Relaxed structures from a DFT study of interstitial H at the As core of the 90° Shockley partial in AlAs (F-43m)

They can include metastable forms and reference structures, such as a clean host or a free molecule. Learned potentials proposed many of the starting structures, and made any amorphous part.

The defect in the dipole's cell (Al288As288H, charge -2, net moment 1 μB), relaxed in r2SCAN:
577
Lattice="19.6482 -19.728 0.0167 22.0094 19.728 -0.0284 0 0 16.0645" pbc="T T T"
Al 22.715 -16.029 0.011
As 10.979 -10.284 0.016
As 20.339 -7.001 0.004
Al 22.66 -6.166 0
Al 29.534 -6.219 0.008
Al 8.617 -6.125 0.013
As 29.596 -3.776 0.011
As 36.34 -3.837 0.042
As 8.529 -3.668 0.017
As 22.786 -3.706 0.001
Al 3.833 -2.863 0.009
Al 18.212 -2.884 -0.001
As 25.392 -0.408 -0.007
As 38.363 -0.445 -0.007
Al 1.131 0.409 0.016
Al 7.94 0.407 0.036
Al 36.045 0.363 0.034
As 21.179 2.865 -0.005
As 28.136 2.877 0.012
Al 23.506 3.708 -0.001
Al 16.68 3.751 -0.005
As 30.607 6.136 0.031
As 16.75 6.192 -0.002
As 23.626 6.168 -0.004
Al 32.959 6.946 0.001
Al 19.048 6.993 -0.007
Al 25.953 6.995 0.003
As 19.072 9.441 -0.006
As 25.996 9.458 -0.005
Al 14.458 10.232 0.007
Al 21.372 10.275 -0.01
Al 28.324 10.285 0.003
As 14.442 12.674 0.035
As 21.34 12.729 -0.015
As 28.305 12.749 -0.012
Al 16.747 13.462 0.006
Al 23.642 13.564 -0.016
As 23.54 16.019 -0.023
Al 18.929 16.821 -0.013
Al 31.891 -2.981 0.114
As 3.469 -0.416 0.076
Al 30.526 3.656 0.078
As 32.157 -0.574 0.332
Al 13.972 0.613 0.252
Al 11.649 0.609 1.363
Al 12.198 -6.071 1.949
As 12.266 -3.584 1.858
As 34.757 -0.526 1.874
As 10.959 2.935 1.92
As 16.962 -16.861 2.007
Al 19.272 -16.029 2.015
As 19.163 -13.568 2.013
As 26.06 -13.519 1.988
Al 14.46 -12.79 2.015
Al 21.474 -12.744 2.012
As 14.469 -10.3 2.01
As 21.447 -10.284 2.01
As 28.34 -10.265 1.991
Al 16.806 -9.466 2.014
Al 30.658 -9.505 1.999
Al 9.826 -9.405 2.027
Al 23.754 -9.45 2.009
As 30.659 -7.074 2
As 16.855 -6.994 2.019
As 23.789 -6.993 2.008
As 9.847 -6.91 2.018
Al 19.193 -6.173 2.014
Al 26.1 -6.179 2.003
As 5.05 -3.666 2.025
As 19.327 -3.71 2.022
As 26.192 -3.721 2
Al 21.666 -2.871 2.011
Al 28.499 -2.917 1.999
Al 35.179 -2.924 2.002
Al 14.707 -2.827 1.986
As 28.737 -0.456 1.967
As 21.959 -0.417 2.019
Al 17.539 0.397 2.034
Al 24.286 0.436 1.999
Al 39.401 0.418 2.002
As 4.22 2.871 1.999
As 17.756 2.858 2.004
As 24.648 2.883 2.014
Al 34.182 3.534 1.995
Al 20.057 3.694 2.009
Al 27.008 3.705 2.031
Al 6.481 3.76 1.962
Al 13.225 3.797 1.968
As 34.133 6.051 1.992
As 13.288 6.234 1.998
As 20.172 6.152 2.003
As 27.115 6.171 2.017
Al 8.71 7.022 1.954
Al 15.598 6.987 2.003
Al 22.48 6.994 2.005
Al 29.464 6.975 2.044
As 15.614 9.429 2.009
As 22.525 9.454 2
As 29.507 9.46 2.014
Al 17.917 10.235 2.007
Al 24.839 10.293 2.002
As 17.896 12.678 2.014
As 24.822 12.755 1.996
Al 20.179 13.538 1.996
Al 27.14 13.599 1.998
As 20.082 15.99 1.994
Al 22.359 16.841 1.988
As 22.062 19.296 2.002
Al 32.948 -6.252 2.071
Al 7.372 -2.788 2.058
As 15.265 -0.43 2.063
Al 4.663 0.427 2.058
As 31.729 2.761 2.079
As 32.92 -3.814 2.151
As 7.043 -0.338 2.179
Al 31.041 0.36 2.272
As 11.793 -0.391 3.675
Al 35.899 0.386 3.833
Al 11.209 -2.765 3.927
Al 27.682 0.414 3.948
Al 9.856 3.791 3.95
As 20.434 -16.855 4.028
Al 22.734 -16.026 4.029
As 15.676 -13.574 4.02
As 22.624 -13.568 4.021
Al 17.999 -12.75 4.022
Al 24.922 -12.74 4.013
As 10.988 -10.284 4.025
As 17.979 -10.285 4.019
As 24.885 -10.288 4.014
Al 20.3 -9.462 4.019
Al 27.189 -9.486 4.004
Al 13.315 -9.416 4.01
As 20.346 -7.001 4.018
As 27.193 -7.048 4.01
As 13.341 -6.923 3.991
Al 29.51 -6.323 4.006
Al 22.663 -6.165 4.016
Al 15.701 -6.135 4.027
Al 8.692 -6.006 4.029
As 29.505 -3.908 3.986
As 36.314 -3.767 4.006
As 15.804 -3.667 4.039
As 22.789 -3.707 4.016
As 8.726 -3.49 4.037
Al 3.816 -2.869 4.026
Al 18.186 -2.865 4.03
Al 25.107 -2.876 4.009
As 3.478 -0.417 4.026
As 25.373 -0.42 4.01
As 38.26 -0.426 3.979
Al 1.159 0.421 4.019
Al 14.088 0.387 4.039
As 28.189 2.846 4.032
As 35.466 2.836 3.988
As 14.312 2.862 3.963
As 21.184 2.867 4.02
As 7.555 3.019 3.999
Al 16.611 3.679 4.003
Al 23.507 3.715 4.019
Al 37.79 3.688 3.987
As 16.716 6.137 4.008
As 9.852 6.238 3.957
As 23.634 6.178 4.013
Al 32.983 6.946 4
Al 12.151 7.024 4.002
Al 19.021 6.959 4.01
Al 25.96 7.016 4.016
As 19.062 9.411 4.009
As 12.151 9.46 4.007
As 26.019 9.485 4.008
Al 14.467 10.222 4.018
Al 21.36 10.262 4.008
Al 28.35 10.333 4.01
As 14.458 12.657 4.035
As 21.335 12.718 4.004
As 28.367 12.817 4.001
Al 16.738 13.511 4.006
Al 23.636 13.557 4.002
As 23.529 16.012 3.998
Al 18.92 16.846 3.986
As 18.551 -0.42 4.094
Al 20.882 0.415 4.056
Al 30.618 3.604 4.092
As 30.636 6.1 4.053
Al 31.734 -3.036 4.162
Al 8.054 0.622 4.272
As 31.219 -0.618 4.64
Al 10.371 0.609 5.383
As 28.941 -0.6 5.788
As 34.914 -0.463 5.864
As 10.972 2.946 5.937
As 16.956 -16.86 6.037
Al 19.272 -16.034 6.041
As 19.161 -13.57 6.035
As 26.056 -13.518 6.039
Al 14.509 -12.738 6.029
Al 21.473 -12.748 6.033
As 14.492 -10.263 6.017
As 21.445 -10.286 6.03
As 28.339 -10.267 6.015
Al 16.826 -9.451 6.028
Al 23.752 -9.455 6.021
Al 30.651 -9.489 6.035
Al 9.828 -9.403 6.029
As 30.651 -7.051 6.038
As 16.874 -6.987 6.023
As 23.785 -7 6.025
As 9.846 -6.91 6.033
Al 19.21 -6.169 6.028
Al 26.098 -6.201 6.022
Al 12.196 -6.069 6.021
As 5.029 -3.696 6.025
As 19.348 -3.71 6.027
As 26.181 -3.749 6.02
As 12.256 -3.58 6.022
Al 28.499 -3.018 5.989
Al 21.687 -2.871 6.032
Al 35.167 -2.932 5.992
Al 7.338 -2.805 6.03
As 22.026 -0.423 6.044
Al 24.343 0.438 6.034
Al 39.37 0.415 5.997
As 4.208 2.878 6.032
As 17.727 2.857 6.02
As 24.659 2.889 6.023
Al 13.259 3.733 5.98
Al 20.041 3.684 6.021
Al 27.014 3.71 6.01
Al 34.284 3.683 6.016
Al 6.479 3.76 6.034
As 20.164 6.144 6.018
As 13.283 6.186 5.999
As 27.118 6.176 6.019
As 34.19 6.155 6.01
Al 8.71 7.015 5.979
Al 15.589 6.969 6.015
Al 22.473 6.988 6.017
Al 29.464 6.993 6.028
As 15.612 9.413 6.021
As 22.521 9.447 6.014
As 29.506 9.472 6.017
Al 17.913 10.233 6.01
Al 24.834 10.283 6.014
As 17.894 12.68 5.999
As 24.814 12.741 6.008
Al 20.177 13.546 6.007
Al 27.13 13.579 6.004
As 20.075 16.004 5.993
Al 22.357 16.852 6.004
As 22.066 19.311 6.004
Al 32.962 -6.292 6.058
As 32.941 -3.858 6.094
Al 14.667 -2.803 6.066
As 6.767 -0.406 6.106
Al 4.494 0.418 6.074
Al 17.362 0.41 6.086
As 31.945 2.824 6.104
As 14.979 -0.354 6.192
Al 32.662 0.435 6.299
As 10.232 -0.405 7.679
Al 10.847 -2.786 7.936
Al 27.969 0.425 7.942
Al 36.002 0.412 7.856
As 15.672 -13.574 8.046
As 22.623 -13.562 8.045
Al 17.996 -12.749 8.047
Al 24.912 -12.696 8.034
As 10.986 -10.261 8.043
As 17.978 -10.281 8.042
As 24.896 -10.246 8.033
Al 20.302 -9.457 8.04
Al 13.326 -9.44 8.031
Al 27.208 -9.444 8.023
As 13.373 -6.963 8.009
As 20.352 -6.992 8.041
As 27.237 -6.992 8.033
Al 15.723 -6.158 8.034
Al 22.674 -6.159 8.039
Al 29.55 -6.203 8.045
Al 8.619 -6.125 8.046
As 36.321 -3.811 7.974
As 15.858 -3.7 8.031
As 22.818 -3.695 8.04
As 29.614 -3.742 8.039
Al 3.836 -2.861 8.044
Al 18.219 -2.878 8.04
Al 25.15 -2.859 8.034
As 18.58 -0.434 8.034
As 25.576 -0.411 7.969
As 38.301 -0.44 8.015
Al 20.9 0.414 8.033
As 35.455 2.839 8.035
As 7.622 2.884 8.013
As 21.18 2.868 8.029
As 28.224 2.873 7.987
As 14.392 3.014 8.014
Al 23.507 3.711 8.026
Al 30.619 3.657 8.046
Al 37.79 3.684 8.034
Al 9.875 3.776 7.953
Al 16.675 3.755 8.029
As 30.635 6.139 8.026
As 9.847 6.221 7.984
As 16.746 6.196 8.029
As 23.625 6.17 8.027
Al 12.153 6.997 8.009
Al 19.045 6.993 8.024
Al 25.954 6.995 8.026
Al 32.978 6.977 8.011
As 12.15 9.438 8.021
As 19.073 9.439 8.018
As 25.998 9.458 8.024
Al 14.465 10.206 8.031
Al 21.371 10.277 8.02
Al 28.324 10.289 8.025
As 14.453 12.643 8.047
As 21.342 12.731 8.014
As 28.306 12.753 8.018
Al 16.742 13.473 8.001
Al 23.644 13.567 8.016
As 23.543 16.021 8.009
Al 18.919 16.825 8.002
As 20.42 -16.86 8.059
Al 22.717 -16.026 8.055
As 8.531 -3.668 8.05
As 3.468 -0.414 8.116
Al 1.129 0.413 8.076
Al 7.942 0.408 8.072
Al 31.944 -3.044 8.154
Al 13.968 0.615 8.288
As 32.496 -0.644 8.526
Al 11.648 0.609 9.397
As 34.74 -0.656 9.652
As 12.265 -3.583 9.892
As 26.061 -13.515 10.025
As 14.473 -10.3 10.048
As 21.45 -10.285 10.047
As 28.336 -10.258 10.03
Al 30.647 -9.492 10.043
Al 23.759 -9.442 10.046
As 23.808 -6.983 10.045
Al 19.201 -6.17 10.05
Al 26.122 -6.158 10.043
Al 12.198 -6.069 9.985
As 26.246 -3.697 10.046
Al 35.198 -3.077 9.998
Al 21.691 -2.864 10.044
Al 14.706 -2.825 10.02
As 22.041 -0.414 10.033
As 28.881 -0.429 10.023
Al 24.406 0.422 9.998
As 4.224 2.872 10.038
As 10.958 2.935 9.954
As 17.755 2.864 10.036
As 24.674 2.878 10.02
Al 34.123 3.603 10.023
Al 20.057 3.7 10.04
Al 27.033 3.689 10.015
Al 6.483 3.763 9.998
Al 13.224 3.796 10.001
As 34.124 6.096 10.016
As 13.288 6.232 10.032
As 20.171 6.158 10.035
As 27.126 6.16 10.024
Al 8.708 7.027 9.991
Al 15.598 6.985 10.038
Al 22.48 6.997 10.035
Al 29.468 6.983 10.04
As 15.613 9.424 10.044
As 22.523 9.456 10.032
As 29.508 9.465 10.032
Al 17.916 10.232 10.026
Al 24.839 10.291 10.032
As 17.893 12.674 10.011
As 24.82 12.753 10.028
Al 20.174 13.54 10.02
Al 27.139 13.596 10.031
As 20.073 15.987 10.007
Al 22.348 16.843 10.012
As 22.005 19.291 10.025
As 16.94 -16.908 10.066
Al 19.247 -16.047 10.069
As 19.151 -13.583 10.056
Al 14.462 -12.791 10.056
Al 21.465 -12.748 10.052
Al 16.808 -9.467 10.052
Al 9.828 -9.403 10.059
As 30.645 -7.054 10.054
As 16.862 -6.993 10.055
As 9.847 -6.909 10.052
Al 32.964 -6.345 10.097
As 5.049 -3.669 10.059
As 19.346 -3.706 10.055
Al 28.565 -2.886 10.06
Al 7.371 -2.79 10.093
As 15.264 -0.428 10.096
Al 39.296 0.347 10.117
Al 4.663 0.426 10.097
Al 17.536 0.402 10.066
As 31.699 2.836 10.093
As 32.955 -3.932 10.156
As 7.044 -0.34 10.214
Al 31.173 0.419 10.264
As 11.792 -0.392 11.709
Al 34.588 0.347 11.927
Al 24.927 -12.722 12.048
As 24.905 -10.263 12.049
Al 13.311 -9.422 12.046
Al 27.21 -9.437 12.042
As 13.34 -6.927 12.025
Al 22.667 -6.164 12.05
As 36.372 -3.833 12.005
As 22.813 -3.703 12.048
Al 11.207 -2.765 11.961
As 38.034 -0.471 12.007
As 25.46 -0.408 12.039
Al 1.131 0.401 12.041
Al 27.794 0.435 12.048
As 35.249 2.743 12.027
As 14.314 2.862 11.995
As 21.195 2.868 12.041
As 7.559 3.018 12.031
Al 37.684 3.539 12.03
Al 16.612 3.682 12.036
Al 23.523 3.708 12.034
Al 9.858 3.791 11.983
As 16.716 6.141 12.045
As 9.852 6.237 11.99
As 23.641 6.172 12.036
Al 32.967 6.948 12.043
Al 12.15 7.023 12.035
Al 19.02 6.965 12.042
Al 25.969 7.004 12.035
As 19.056 9.419 12.039
As 12.15 9.458 12.039
As 26.021 9.476 12.035
Al 21.357 10.264 12.039
Al 28.351 10.325 12.04
As 21.326 12.719 12.033
As 28.366 12.81 12.033
Al 16.749 13.463 12.022
Al 23.629 13.555 12.032
As 23.518 16.009 12.025
Al 18.952 16.891 12.011
As 20.436 -16.867 12.063
Al 22.732 -16.025 12.063
As 15.609 -13.682 12.057
As 22.628 -13.563 12.055
Al 17.944 -12.806 12.058
As 10.984 -10.284 12.062
As 17.957 -10.327 12.053
Al 20.283 -9.481 12.053
As 20.347 -7.013 12.051
As 27.243 -6.982 12.051
Al 29.556 -6.185 12.062
Al 15.699 -6.137 12.059
Al 8.69 -6.01 12.063
As 15.806 -3.668 12.068
As 29.643 -3.726 12.072
As 8.725 -3.494 12.071
Al 3.806 -2.873 12.057
Al 18.189 -2.864 12.055
Al 25.139 -2.861 12.052
Al 31.95 -2.92 12.139
As 3.462 -0.422 12.052
As 18.568 -0.419 12.11
Al 14.086 0.387 12.07
Al 20.907 0.413 12.056
As 28.156 2.88 12.052
Al 30.537 3.678 12.109
As 30.612 6.15 12.067
Al 14.468 10.207 12.061
As 14.462 12.634 12.087
As 32.222 -0.457 12.24
Al 8.056 0.621 12.305
Al 10.372 0.609 13.416
Al 39.301 0.332 13.928
As 14.467 -10.311 14.046
As 28.343 -10.258 14.045
Al 35.281 -3.102 14.049
As 35.218 -0.663 14.046
Al 24.328 0.435 14.037
As 10.975 2.945 13.969
As 17.733 2.856 14.048
Al 13.261 3.731 14.011
Al 20.049 3.684 14.046
As 20.167 6.146 14.048
As 13.286 6.183 14.028
Al 8.712 7.022 14.008
Al 22.48 6.983 14.045
As 22.52 9.444 14.044
Al 17.913 10.234 14.049
Al 24.836 10.276 14.043
As 17.888 12.678 14.047
As 24.81 12.736 14.038
Al 20.171 13.544 14.042
Al 27.127 13.573 14.036
As 20.068 15.993 14.031
Al 22.347 16.848 14.035
As 22.039 19.3 14.027
As 16.926 -16.921 14.055
Al 19.237 -16.058 14.057
As 19.145 -13.591 14.062
As 26.06 -13.515 14.068
Al 14.451 -12.803 14.058
Al 21.46 -12.754 14.06
As 21.444 -10.289 14.06
Al 16.803 -9.48 14.056
Al 30.652 -9.474 14.059
Al 9.826 -9.409 14.069
Al 23.754 -9.444 14.052
As 16.862 -7.009 14.051
As 23.8 -6.985 14.057
As 30.658 -7.035 14.067
As 9.845 -6.915 14.067
Al 32.963 -6.261 14.099
Al 19.198 -6.181 14.055
Al 26.114 -6.157 14.056
Al 12.194 -6.072 14.052
As 32.975 -3.829 14.147
As 5.024 -3.701 14.054
As 19.339 -3.72 14.05
As 26.234 -3.698 14.061
As 12.255 -3.582 14.053
Al 21.678 -2.877 14.05
Al 28.551 -2.873 14.074
Al 7.333 -2.808 14.061
Al 14.667 -2.803 14.095
As 6.764 -0.409 14.133
As 22.013 -0.427 14.054
As 28.87 -0.422 14.072
Al 4.49 0.414 14.095
Al 17.369 0.409 14.104
As 31.686 2.819 14.14
As 4.213 2.876 14.059
As 24.649 2.886 14.052
Al 34.108 3.569 14.069
Al 26.996 3.718 14.06
Al 6.482 3.762 14.063
As 34.118 6.073 14.057
As 27.112 6.182 14.055
Al 15.59 6.971 14.054
Al 29.456 6.994 14.076
As 15.612 9.415 14.069
As 29.502 9.473 14.056
As 14.984 -0.355 14.218
Al 31.23 0.377 14.296
H 33.82 -0.642 14.667
As 10.23 -0.406 15.711
As 13.368 -6.975 16.037
Al 10.846 -2.787 15.967
Al 20.886 0.413 16.05
Al 27.714 0.436 16.028
As 35.43 2.788 16.035
As 7.623 2.883 16.043
As 14.395 3.013 16.046
Al 37.757 3.665 16.031
Al 9.876 3.776 15.983
As 9.849 6.22 16.011
Al 12.156 6.996 16.035
As 12.154 9.436 16.039
As 20.419 -16.864 16.07
As 15.656 -13.592 16.068
As 22.621 -13.566 16.069
Al 17.982 -12.76 16.07
Al 24.91 -12.7 16.061
As 17.968 -10.292 16.069
As 24.892 -10.251 16.062
Al 13.316 -9.455 16.058
Al 20.292 -9.464 16.067
Al 27.202 -9.451 16.053
As 27.224 -7.002 16.062
Al 15.717 -6.166 16.061
As 15.852 -3.707 16.058
Al 25.107 -2.863 16.057
As 18.57 -0.44 16.057
